DFT results

[transition-state theory on HSE06-D3(BJ)//r²SCAN+rVV10] amorphous SiO2 with 4.1 OH/nm², reaction [C2H3O2]* + MoO2Cl2 → Cl* + [C2H3O2]MoO2Cl at a full inhibitor layer of acetic acid (bound by AcOH + OH* → C2H3O2* + H2O; 3.4 per nm²), less one molecule per cell,, lateral cell area 1.45 nm², under 10 Pa of gas (remark: not checked against measurements; one patch of a glass that a learned potential made; the slab has a lower form; with estimated vibrations): log10 of the net turnover frequency in s⁻¹ at 250 °C, neglecting competing reactions = -7.1, log10 of the net turnover frequency in s⁻¹ at 400 °C, neglecting competing reactions = -5.6, log10 of the net turnover frequency in s⁻¹ at 550 °C, neglecting competing reactions = -4.7
[transition-state theory on r²SCAN+rVV10] TiN(111) covered by a complete O layer continuing the N sublattice, with H on one third of the O atoms, reaction O-H* + SiMe3(NMe2) → O-SiMe3* + HNMe2 (SiMe3(NMe2) = (dimethylamino)trimethylsilane), lateral cell area 0.93 nm², under 10 Pa of gas (remark: this method missed its lab check on sticking probabilities; a higher saddle may lie on the way): log10 of the net turnover frequency in s⁻¹ at 150 °C, neglecting competing reactions = -9.2, log10 of the net turnover frequency in s⁻¹ at 250 °C, neglecting competing reactions = -8.1, log10 of the net turnover frequency in s⁻¹ at 350 °C, neglecting competing reactions = -7.5, log10 of the net turnover frequency in s⁻¹ at 450 °C, neglecting competing reactions = -7.0